Within r²SCAN+rVV10, CH$_4$ on the bare (110) surface of rutile SnO$_2$ (0.78 intact molecules per nm²) is found to have a nearest nonbonded approach of adsorbate C to surface Sn of 2.92 Å and a largest change in C-H bond length on adsorption of 0.010 Å.